DFT results

compound	case	theory	remark	ionization energy [eV]
SnSSe	sheet	PBEsol	doubtful	6.3